Simulation summary

Q: What does HSE06 give for diffusion of Ga-site Sn via Ga vacancies in zinc blende GaAs (path: the lowest for long-range travel, charge -2) (remark: a rival form or path lies close; the same calculation in r2SCAN missed its lab check)?
A: The pressure derivative of the migration barrier, dE_m/dP is 1.7 Å^3, the dE_m/dε for in-plane biaxial strain, (001) plane (ε > 0 in tension, min. over orientations) is -60 meV/%, the maximum ∂E$_m$/∂ε$_{biax}$ over orientations, (001) plane, tensile strain positive is 79 meV/%, the lowest (signed) strain coefficient of the migration energy among orientations, under uniaxial tension along [110] is -30 meV/% and the (∂E$_m$/∂ε)_max over orientations, uniaxial stress along [110], tension positive is 54 meV/%.

Task: estimate the PBEsol result for diffusion of Si-site Sn via Si vacancies in 4H-SiC (path: the lowest for long-range travel within one plane, charge -2) (remark: a rival form or path lies close; not checked against measurements).
Answer: pressure derivative of the migration barrier, dE_m/dP -1.6 Å^3

Task: estimate the r2SCAN result for H interstitial migration in hcp Ru (path: the lowest for long-range travel along one line) (remark: the same calculation in PBEsol missed its lab check).
Answer: pressure derivative of the migration barrier, dE_m/dP 1.1 Å^3, ∂E$_m$/∂ε$_{biax}$ in the (001) plane, tensile strain positive -77 meV/% and strain coefficient of the migration energy under uniaxial tension along [100] -28 meV/%

Q: What does DD-r2SCAN give for diffusion of Si-site Al via Si vacancies in diamond cubic Si (Fd$\bar{3}$m) (path: the lowest for long-range travel, charge 0) (remark: the same calculation in r2SCAN missed its lab check)?
A: The pressure derivative of the migration barrier, dE_m/dP is 3.0 Å^3, the dE_m/dε for in-plane biaxial strain, (001) plane (ε > 0 in tension, min. over orientations) is -41 meV/%, the maximum ∂E$_m$/∂ε$_{biax}$ over orientations, (001) plane, tensile strain positive is -2 meV/%, the lowest (signed) strain coefficient of the migration energy among orientations, under uniaxial tension along [110] is -95 meV/% and the (∂E$_m$/∂ε)_max over orientations, uniaxial stress along [110], tension positive is 66 meV/%.

Q: What does PBEsol give for Co migration by the interstitial mechanism in monoclinic HfO2 (P21/c) (path: the lowest for long-range travel along one line, charge +2) (remark: a change of spin could lower the barrier; a rival form or path lies close; not checked against measurements)?
A: The pressure derivative of the migration barrier, dE_m/dP is 5.2 Å^3.

Q: What does HSE06 give for Ag migration by the interstitial mechanism in HfZrO4 (Pc) (an ordered alloy, path: the lowest for long-range travel along one line, charge +1) (remark: a rival form or path lies close; not checked against measurements)?
A: The pressure derivative of the migration barrier, dE_m/dP is 3.5 Å^3, the ∂E$_m$/∂ε$_{biax}$ in the (001) plane, tensile strain positive is -131 meV/% and the strain coefficient of the migration energy under uniaxial tension along [100] is -95 meV/%.

Task: estimate the r2SCAN result for Cl interstitial migration in rutile GeO$_2$ (P4$_2$/mnm) (path: the lowest for long-range travel along one line, charge +1) (remark: a rival form or path lies close; not checked against measurements).
Answer: pressure derivative of the migration barrier, dE_m/dP -2.6 Å^3, ∂E$_m$/∂ε$_{biax}$ in the (001) plane, tensile strain positive 129 meV/%, lowest (signed) strain coefficient of the migration energy among orientations, under uniaxial tension along [100] -8 meV/% and (∂E$_m$/∂ε)_max over orientations, uniaxial stress along [100], tension positive 76 meV/%

Q: What does r2SCAN give for B interstitial migration in cubic In$_2$O$_3$ (path: the lowest for long-range travel, charge +3) (remark: a rival form or path lies close; not checked against measurements)?
A: The pressure derivative of the migration barrier, dE_m/dP is -1.8 Å^3, the dE_m/dε for in-plane biaxial strain, (001) plane (ε > 0 in tension, min. over orientations) is -81 meV/%, the maximum ∂E$_m$/∂ε$_{biax}$ over orientations, (001) plane, tensile strain positive is 85 meV/%, the lowest (signed) strain coefficient of the migration energy among orientations, under uniaxial tension along [110] is -48 meV/% and the (∂E$_m$/∂ε)_max over orientations, uniaxial stress along [110], tension positive is 105 meV/%.

Q: What does PBEsol give for In interstitial migration in rock salt MgO (path: the lowest for long-range travel, charge +1) (remark: a rival form or path lies close; not checked against measurements)?
A: The pressure derivative of the migration barrier, dE_m/dP is 3.1 Å^3, the dE_m/dε for in-plane biaxial strain, (001) plane (ε > 0 in tension, min. over orientations) is -278 meV/%, the maximum ∂E$_m$/∂ε$_{biax}$ over orientations, (001) plane, tensile strain positive is 76 meV/%, the lowest (signed) strain coefficient of the migration energy among orientations, under uniaxial tension along [110] is -170 meV/% and the (∂E$_m$/∂ε)_max over orientations, uniaxial stress along [110], tension positive is 36 meV/%.

Q: What does r2SCAN give for Zn migration by the vacancy mechanism in Al (Fm-3m) (path: the lowest for long-range travel, on Al's site, paired with a vacancy of Al) (remark: a rival form or path lies close; the same calculation in PBEsol missed its lab check)?
A: The pressure derivative of the migration barrier, dE_m/dP is 3.4 Å^3, the dE_m/dε for in-plane biaxial strain, (111) plane (ε > 0 in tension, min. over orientations) is -30 meV/%, the maximum ∂E$_m$/∂ε$_{biax}$ over orientations, (111) plane, tensile strain positive is -15 meV/%, the lowest (signed) strain coefficient of the migration energy among orientations, under uniaxial tension along [100] is -49 meV/% and the (∂E$_m$/∂ε)_max over orientations, uniaxial stress along [100], tension positive is 15 meV/%.

Task: estimate the PBEsol result for Sn interstitial migration in monoclinic ZrO$_2$ (P2$_1$/c) (path: the lowest for long-range travel along one line, charge 0) (remark: a rival form or path lies close; not checked against measurements).
Answer: pressure derivative of the migration barrier, dE_m/dP 9.0 Å^3, ∂E$_m$/∂ε$_{biax}$ in the (001) plane, tensile strain positive -150 meV/% and strain coefficient of the migration energy under uniaxial tension along [100] -60 meV/%

Task: estimate the HSE06 result for diffusion of Ga-site B via Ga vacancies in monoclinic Ga$_2$O$_3$ (path: the lowest for long-range travel along one line, charge -3) (remark: a rival form or path lies close; not checked against measurements).
Answer: pressure derivative of the migration barrier, dE_m/dP -1.2 Å^3, ∂E$_m$/∂ε$_{biax}$ in the (001) plane, tensile strain positive -4 meV/% and strain coefficient of the migration energy under uniaxial tension along [100] 6 meV/%

Task: estimate the PBEsol result for H interstitial migration in fcc Cu (path: the lowest for long-range travel) (remark: this method missed its lab check).
Answer: pressure derivative of the migration barrier, dE_m/dP 1.3 Å^3, dE_m/dε for in-plane biaxial strain, (111) plane (ε > 0 in tension, min. over orientations) -48 meV/%, maximum ∂E$_m$/∂ε$_{biax}$ over orientations, (111) plane, tensile strain positive -7 meV/% and strain coefficient of the migration energy under uniaxial tension along [100] -2 meV/%

Q: What does HSE06 give for Al migration by the vacancy mechanism in wurtzite GaN (P63mc) (path: the lowest for long-range travel within one plane, on Ga's site, paired with a vacancy of Ga, charge -3) (remark: a rival form or path lies close; not checked against measurements)?
A: The pressure derivative of the migration barrier, dE_m/dP is -3.4 Å^3, the ∂E$_m$/∂ε$_{biax}$ in the (001) plane, tensile strain positive is 79 meV/%, the lowest (signed) strain coefficient of the migration energy among orientations, under uniaxial tension along [100] is -24 meV/% and the (∂E$_m$/∂ε)_max over orientations, uniaxial stress along [100], tension positive is 130 meV/%.

Task: estimate the PBEsol result for diffusion of W-site In via W vacancies in W (Im$\bar{3}$m) (path: the lowest for long-range travel) (remark: this method missed its lab check).
Answer: pressure derivative of the migration barrier, dE_m/dP 0.7 Å^3, dE_m/dε for in-plane biaxial strain, (110) plane (ε > 0 in tension, min. over orientations) -91 meV/%, maximum ∂E$_m$/∂ε$_{biax}$ over orientations, (110) plane, tensile strain positive 76 meV/%, lowest (signed) strain coefficient of the migration energy among orientations, under uniaxial tension along [100] -13 meV/% and (∂E$_m$/∂ε)_max over orientations, uniaxial stress along [100], tension positive 6 meV/%

Task: estimate the r2SCAN result for F interstitial migration in body-centered cubic Nb (path: the lowest for long-range travel) (remark: an unconfirmed saddle; the same calculation in PBEsol missed its lab check).
Answer: pressure derivative of the migration barrier, dE_m/dP 2.2 Å^3, dE_m/dε for in-plane biaxial strain, (110) plane (ε > 0 in tension, min. over orientations) -24 meV/%, maximum ∂E$_m$/∂ε$_{biax}$ over orientations, (110) plane, tensile strain positive 15 meV/%, lowest (signed) strain coefficient of the migration energy among orientations, under uniaxial tension along [100] -21 meV/% and (∂E$_m$/∂ε)_max over orientations, uniaxial stress along [100], tension positive 20 meV/%